r²SCAN+rVV10 run on Ca₁₂As₆N (R3̄) finished: EFG V_zz (As) = -4.68 ×10²¹ V/m², electric field gradient asymmetry η at the arsenic nucleus = 0.43, magnitude of e²qQ/h at the As site = 35.2 MHz, highest As NQR frequency = 18.1 MHz, EFG V_zz (N) = 1.19 ×10²¹ V/m², electric field gradient asymmetry η at the nitrogen nucleus = 0.00
r²SCAN+rVV10 shifted to the HSE06 gap run on C₁₁H₁₅N₃O₃ (P2₁) finished: Abbe number = 3.3
r²SCAN run on BaLa₂IrO₆(O₂) (P2/m), 193Ir Mössbauer effect finished: Ir quadrupole splitting = 0.94 mm/s, EFG V_zz (Ir) = 6.07 ×10²¹ V/m², electric field gradient asymmetry η at the iridium nucleus = 0.10
GW (G0W0@HSE06) run on YCuHfS₄ (Imma) finished: computed smallest direct band-gap energy E_g,dir = 1.42 eV, computed E_gap with SO coupling = 1.42 eV, computed smallest direct gap including spin–orbit coupling (SOC) = 1.42 eV
r²SCAN run on CuZn₂AlSe₄ (I4̄2m) finished: polaron-renormalized hole effective mass = 0.89 m0
r²SCAN run on CoNi₄Rh₂Ir (P2/m) finished: magnitude of e²qQ/h at the Ir site = 98.5 MHz, highest Ir NQR frequency = 56.7 MHz
r²SCAN with HSE06 band edges run on monoclinic wolframite ScNbO₄, scandium-on-niobium antisite (Sc_Nb), Δμ at the growth limit of lowest defect ΔH_f (remark: further charges may be stable) finished: formation energy E_f of the defect with charge +3 for a Fermi level at the top of the valence band = 0.98 eV, formation energy E_f of the defect with charge +2 for a Fermi level at the top of the valence band = 1.63 eV, formation energy E_f of the defect with charge -1 for a Fermi level at the top of the valence band = 4.77 eV, formation energy E_f of the defect with charge -2 for a Fermi level at the top of the valence band = 6.16 eV
r²SCAN run on Pt₂MnSi (Cmcm) finished: energy of the lowest plasmon mode = 16.56 eV, width of the energy range where the principal components of Re ε differ in sign = 0.00 eV
r²SCAN run on Sc3Zr3FeSb2 (P-62m) finished: average on-site plus induced spin moment μ_s per Fe = 1.29 Bohr magnetons
r²SCAN run on Co7Ni9 (Pm-3m) finished: number of electrons in occupied 3d states per Co atom = 7.7, normalized first moment of the occupied Co 3d projected density of states about E_F = -3.12 eV, number of electrons in occupied 3d states per Ni atom = 8.8, normalized first moment of the occupied Ni 3d projected density of states about E_F = -2.44 eV
r²SCAN+rVV10 run on AgAlP₂Se₆ (C2) finished: √⟨u_a²⟩ of Ag at 298 K = 0.163 Å, Ag rms displacement from equilibrium along b, ⟨u_b²⟩^(1/2), at 298 K = 0.159 Å, rms vibrational amplitude of silver in the c direction at 298 K = 0.228 Å, √⟨u_a²⟩ of Al at 298 K = 0.101 Å, Al rms displacement from equilibrium along b, ⟨u_b²⟩^(1/2), at 298 K = 0.102 Å, rms vibrational amplitude of aluminum in the c direction at 298 K = 0.125 Å
HSE06+SOC run on C3H4KN7O (P21), electrons (remark: The electrons are so heavy that they may hop rather than move in bands, which the calculation assumes) finished: maximum power factor per unit relaxation time (PF/τ) at 300 K = 5.3 ×10¹⁰ W/(m K² s)